formula  symmetry  case  theory  relative volume change [%]
rhombohedral InAgBr2  #160  pressure: 3 GPa  PBEsol  -21.03